Calculated properties

Calculations on the surface reaction CH3NCH2(ads) + O(ads) → CH3NCH(ads) + OH(ads) on Ru(0001) with RPBE//rev-vdW-DF2 (remark: not checked against measurements) yield a reaction energy (each species adsorbed separately) of 0.20 eV. With HSE06-D3(BJ)//r²SCAN+rVV10, we obtain for the reaction Ru(tmm)(CO)3 → Ru(tmm)(CO)2* + CO (Ru(tmm)(CO)3 = tricarbonyl(trimethylenemethane)ruthenium) on amorphous MoO3 slab with a surface OH density of 4.1 per nm², modeling the native oxide on molybdenum (1.46 nm² surface unit cell) (remark: not checked against measurements; its electronic state is in doubt; may be too low, as electrons probably enter the slab's coarsely sampled conduction band; one patch of a glass that a learned potential made) a reaction energy (from the separated reactants to the adsorbed products) of 0.95 eV, a reaction energy (from the separated reactants to the separated products) of 1.12 eV, a reaction energy (from the separated reactants to the separated products, with the surface annealed) of 1.06 eV and a desorption energy of the gaseous product of 0.17 eV. With rev-vdW-DF2 on r²SCAN+rVV10 geometries, we obtain for the reaction Si-O + H2O → Si-OH + H-O of one molecule with one Si-O bond in non-crystalline Si2N2O (min. found across such bonds) (remark: the same calculation in r2SCAN+rVV10 missed its lab check on reaction energies; a learned potential made the glass) a reaction energy (from the free gas and the empty glass, negative if favourable) of -0.70 eV. Calculations on Cu(111): cyclo[CH(O)CHCHCHCHCHCHCH]* → cyclo[C(O)CHCHCHCHCHCHCH]* + H* with rev-vdW-DF2 (remark: not checked against measurements) yield a reaction energy (each species adsorbed separately) of -0.54 eV. Calculations on the reaction SiH3* + H* → SiH2* + H2(g) (elimination from an adsorbed fragment; the group's H leaves with the other site's H) at two bonded surface atoms (Si-SiH3 and Si-H) on H-terminated Si(110) except at the reaction site (surface cell area 1.25 nm²) with HSE06-D3(BJ)//r²SCAN+rVV10 (remark: not checked against measurements; the path's product lies well above the lowest) yield a reaction energy (to the separated products) of 2.57 eV, a reaction energy (to the adsorbed products, before desorption) of 2.47 eV and a desorption energy of the gaseous product of 0.10 eV. Calculations on the reaction O-H* + O-InMe2* → (O)2InMe* + CH4 (later ligand exchange; following O-H* + InMe3 → O-InMe2* + CH4; the grafted In is bonded to one O and one OH of the surface) on hydroxylated rutile SnO2 (110) surface with terminal and bridging OH densities of 4.7 and 4.7 nm⁻² respectively (surface cell area 1.29 nm²) with HSE06-D3(BJ)//r²SCAN+rVV10 (remark: not checked against measurements; sensitive to the slab's thickness) yield a reaction energy (to the separated products) of -0.20 eV, a reaction energy (to the adsorbed products, before desorption) of -0.42 eV and a desorption energy of the gaseous product of 0.22 eV. With rev-vdW-DF2//r²SCAN+rVV10, we obtain for the reaction MoCl5 → MoCl4* + Cl* at a full inhibitor layer of pentanenitrile (bound by BuCN → C5H8N* + ½ H2; 2.6 per nm²) on clean Mo(110) (1.54 nm² surface unit cell) (remark: not checked against measurements; other bonds change too) a reaction energy (from the separated reactants to the adsorbed products) of -1.95 eV. Calculations on MoF2* + H* → MoF* + HF* on the Mo/N-terminated β-Mo2N(001) surface with rev-vdW-DF2 (remark: this method puts whole depositions too far uphill) yield a reaction energy (each species adsorbed separately) of 1.68 eV.